Simulation summary

[PET-OMat-S (machine-learned potential)] Sr₃CaIr₂Au₂In₈ (space group Cm): transverse speed of sound in a polycrystal = 1.637 km/s, elastic Debye temperature = 186.3 K
[PET-MAD-S 1.6 (machine-learned potential)] Pb₄MgSe₃S₂ (space group P1): transverse speed of sound in a polycrystal = 1.812 km/s, elastic Debye temperature = 200.2 K
[PET-OMat-S+D3(BJ) (machine-learned potential)] Mg₂Ge₂Sb₃As (space group C2): transverse speed of sound in a polycrystal = 2.051 km/s, elastic Debye temperature = 221.6 K
[PET-OMat-S+D3(BJ) (machine-learned potential)] Ba2Sc2CuAgSe6 (space group Pm): transverse speed of sound in a polycrystal = 2.048 km/s, elastic Debye temperature = 233.4 K
[PET-OMat-S (machine-learned potential)] Hf₆ZrNbN₈ (space group C2): transverse speed of sound in a polycrystal = 3.255 km/s, elastic Debye temperature = 476.5 K
[GGA-PBEsol] InAl₄As₄Sb (space group R3m): transverse speed of sound in a polycrystal = 2.815 km/s, elastic Debye temperature = 318.9 K
[SOGGA11] Be2Si2As3P (space group Pm): transverse speed of sound in a polycrystal = 3.745 km/s, elastic Debye temperature = 469.7 K
[r2SCAN meta-GGA] Mn₂Rh₃Sb (space group P-3m1): transverse speed of sound in a polycrystal = 2.805 km/s, elastic Debye temperature = 379.0 K
[MACE-MPA-0 (machine-learned potential)] CrMo3Fe16Rh4 (space group P-43m): transverse speed of sound in a polycrystal = 3.462 km/s, elastic Debye temperature = 498.2 K
[GGA-PBEsol] In₃Bi₃Te₂Se₄ (space group P1): transverse speed of sound in a polycrystal = 1.184 km/s, elastic Debye temperature = 127.4 K
[MACE-MPA-0 (machine-learned potential)] V₆BC₃ (space group C2/m): transverse speed of sound in a polycrystal = 4.188 km/s, elastic Debye temperature = 650.4 K
[GGA-PBEsol] CdHg₃S₂TeSe (space group Amm2): transverse speed of sound in a polycrystal = 1.392 km/s, elastic Debye temperature = 153.4 K
[PET-MAD-S 1.6+D3(BJ) (machine-learned potential)] ZnCdHg₄S₂Se₄ (space group Cm): transverse speed of sound in a polycrystal = 1.473 km/s, elastic Debye temperature = 165.6 K
[PET-OMat-S (machine-learned potential)] TiCu₃Ag₅ (space group Imm2): transverse speed of sound in a polycrystal = 1.646 km/s, elastic Debye temperature = 221.0 K
[PET-OMAD-S (machine-learned potential)] Cd₂SnSe₃S (space group P1): transverse speed of sound in a polycrystal = 1.671 km/s, elastic Debye temperature = 184.8 K
[PET-OMat-S (machine-learned potential)] Mg₃CdAsSe₂I (space group P1): transverse speed of sound in a polycrystal = 1.917 km/s, elastic Debye temperature = 205.4 K
[GGA-PBEsol] V₁₄PdIr (space group Pm-3m): transverse speed of sound in a polycrystal = 2.629 km/s, elastic Debye temperature = 375.8 K
[r2SCAN meta-GGA] FeCo₂Ni₂ (space group R-3m): transverse speed of sound in a polycrystal = 3.218 km/s, elastic Debye temperature = 484.2 K
[PET-MAD-S 1.6 (machine-learned potential)] CaPbCu₂As₂F₂ (space group Imma): transverse speed of sound in a polycrystal = 1.706 km/s, elastic Debye temperature = 220.1 K
[PET-OMat-S (machine-learned potential)] Sc₈Rh₄Co₂NiPd (space group P2/m): transverse speed of sound in a polycrystal = 2.575 km/s, elastic Debye temperature = 337.4 K
[DFT-LDA] Ca₂AlSi (space group Amm2): transverse speed of sound in a polycrystal = 3.920 km/s, elastic Debye temperature = 443.4 K
[PET-OMat-S (machine-learned potential)] AgRh₃NiPt₄ (space group Fmm2): transverse speed of sound in a polycrystal = 2.210 km/s, elastic Debye temperature = 300.4 K
[GGA-PBEsol] MgCdZn₂Se₄ (space group Cm): transverse speed of sound in a polycrystal = 2.040 km/s, elastic Debye temperature = 234.3 K
[MACE-MPA-0 (machine-learned potential)] Ti12FeCo3 (space group C2/m): transverse speed of sound in a polycrystal = 2.961 km/s, elastic Debye temperature = 403.2 K
[PET-OMat-S (machine-learned potential)] Ta₄NbGe (space group Amm2): transverse speed of sound in a polycrystal = 1.928 km/s, elastic Debye temperature = 248.0 K
[GGA-PBEsol] Ti₃VFe₄ (space group P4/mmm): transverse speed of sound in a polycrystal = 3.606 km/s, elastic Debye temperature = 522.6 K
[r2SCAN meta-GGA] Mn3CoIr2Si6 (space group C2/m): transverse speed of sound in a polycrystal = 3.095 km/s, elastic Debye temperature = 460.4 K
[MACE-MPA-0 (machine-learned potential)] W₄Co₈Ni₃Pt (space group I4/mmm): transverse speed of sound in a polycrystal = 3.193 km/s, elastic Debye temperature = 461.8 K
[HSE06 hybrid DFT] Pd₃Pt₃AlIn (space group C2/m): transverse speed of sound in a polycrystal = 2.105 km/s, elastic Debye temperature = 284.0 K
[PET-OMat-S (machine-learned potential)] Hf₂ZrNi₄Ge₂Si₂ (space group Imm2): transverse speed of sound in a polycrystal = 3.107 km/s, elastic Debye temperature = 421.2 K
[EAM (force field)] Fe₂Co₅PtNi₄ (space group P-1): transverse speed of sound in a polycrystal = 2.447 km/s, elastic Debye temperature = 365.2 K
[PET-OMat-S (machine-learned potential)] CoRuPt₂Ni₃ (space group Imm2): transverse speed of sound in a polycrystal = 2.645 km/s, elastic Debye temperature = 376.8 K